Computed values

hybrid DFT (HSE06) predicts that In on Hf's site next to a vacancy of O in monoclinic HfO2 (P21/c) (charge -2, spin 1/2, on the O site with 3 Hf at a mean 2.08 Å, about C1 symmetry, nucleus: Hf with 7 O at 2.05 to 2.23 Å, 3.42 Å from the atom with the most spin) (remark: hardly checked against measurements for such a metal; the orbital term is left out, and may be large; the isotropic part lacks core polarization) has a ¹⁷⁷Hf HFC principal value A_ii (lowest in magnitude) of 20.6 MHz, a ¹⁷⁷Hf HFC principal value A_ii (second largest in magnitude) of 22.3 MHz and a ¹⁷⁷Hf HFC principal value A_ii (greatest in magnitude) of 22.9 MHz. hybrid DFT (HSE06) predicts that C substituting for O (C_O) in ordered Hf0.5Zr0.5O2 (Pc, #7) (polar orthorhombic phase, Hf and Zr in alternate (001) planes, charge -1, spin 1/2, on the O site with 2 Hf and 2 Zr at a mean 2.19 Å, about C1 symmetry, nucleus: Hf with 7 O at 2.04 to 2.25 Å, 4.23 Å from the atom with the most spin) (remark: this charge is never the stable one; the isotropic part lacks core polarization) has a ¹⁷⁷Hf HFC principal value A_ii (lowest in magnitude) of 8.95 MHz, a ¹⁷⁷Hf HFC principal value A_ii (second largest in magnitude) of 9.46 MHz and a ¹⁷⁷Hf HFC principal value A_ii (greatest in magnitude) of 11.0 MHz. hybrid DFT (HSE06) predicts that Al substituting for Si (Al_Si) in zircon-type hafnium silicate (charge 0, spin 1/2, about Cs symmetry, nucleus: Hf with 8 O at 2.09 to 2.35 Å, 2.35 Å from the atom with the most spin) (remark: a lower, rearranged state exists; the isotropic part lacks core polarization) has a ¹⁷⁷Hf HFC principal value A_ii (lowest in magnitude) of -9.41 MHz, a ¹⁷⁷Hf HFC principal value A_ii (second largest in magnitude) of -9.64 MHz and a ¹⁷⁷Hf HFC principal value A_ii (greatest in magnitude) of -11.0 MHz. hybrid DFT (HSE06) predicts that an interstitial Hf atom (Hf_i) in diamond cubic silicon (Fd-3m, #227) (charge +1, spin 3/2, about Td symmetry, nucleus: Hf with 10 Si at 2.51 to 2.80 Å, part of the defect and with the most spin) (remark: hardly checked against measurements for such a metal; the orbital term is left out, and may be large; the isotropic part lacks core polarization) has a ¹⁷⁷Hf HFC principal value A_ii (lowest in magnitude) of -4.80 MHz, a ¹⁷⁷Hf HFC principal value A_ii (second largest in magnitude) of -4.80 MHz and a ¹⁷⁷Hf HFC principal value A_ii (greatest in magnitude) of -4.80 MHz.